formula, space group, case, theory, remark, result
(100)-oriented Ti2IrNiGe2 surface, Pmn21, 5.8 Å film, GGA-PBE, -, surface energy γ 2.0 J/m^2
HfTiW2O8, P1, -, GGA-PBE, doubtful: it includes the strain energy of another functional's geometry, heat of formation -2.4 eV/atom
orthorhombic NiGe, Pnma, "(100) surface, 10.8 Å film", GGA-PBE, -, vacuum work function 4.6 eV
InGaSSe, R3m, "sheet, 1 layer", PBE0@PBE, -, valence band maximum below the vacuum level 6.7 eV